Computed values

DD-PBE0 on r2SCAN+rVV10 geometries run on perovskite SrTiO3 with 1 Ba for Sr and 1 Zr for Ti in 8 formula units, one quasi-random cell, stress-free, space group R3 (remark: not checked against measurements) finished: calculated band gap = 3.8 eV
DFT-LDA run on perovskite SrHfO3 with 1 In_Hf and 1 Ta_Hf substitutions in 8 formula units, most stable of the configurations tested, unstressed P-1 structure (remark: not checked against measurements) finished: calculated band gap = 3.2 eV